First-principles data

Calculations on the Ta$_\text{i}$ defect in m-hafnium dioxide (charge +2, spin 1/2, about C1 symmetry, nucleus: O with 4 Hf at 2.15 to 2.46 Å, 1 Ta at 2.39 Å and 1 O at 2.41 Å, 2.39 Å from the atom with the most spin) with DD-PBE0 on HSE06 geometries yield a ¹⁷O A$_{iso}$ of -11.5 MHz, an axial component of the ¹⁷O hyperfine tensor, (A∥ − A$_{iso}$)/2 of -0.88 MHz, an oxygen-17 quadrupole coupling constant (QCC) of -2.91 MHz and a spin density integrated over the atom's Voronoi cell of 0.012 electrons.
Calculations on the Li$_\text{i}$ defect in α-quartz silicon dioxide (charge 0, spin 1/2, about C1 symmetry, nucleus: O with 2 Si at 1.60 to 1.76 Å and 1 Li at 1.82 Å, 1.76 Å from the atom with the most spin) with r²SCAN on HSE06 geometries (remark: this charge is never the stable one; its structure isn't quite that of the measured centre; in a test radical the isotropic part was over 25% off the all-electron value) yield a ¹⁷O A$_{iso}$ of -179 MHz and an axial component of the ¹⁷O hyperfine tensor, (A∥ − A$_{iso}$)/2 of -14.2 MHz.